Calculated properties

Q: What does derived from r²SCAN and from AFQMC on cohesion (with the RPA's size correction) give for CaCN2 (space group I4/mcm, #140)?
A: The E_coh/V (AFQMC) is 0.466 eV/Å³.

Q: What does derived from r²SCAN and from AFQMC on cohesion (with the RPA's size correction) give for cristobalite-type BPO4 (space group I-4)?
A: The E_coh/V (AFQMC) is 0.564 eV/Å³.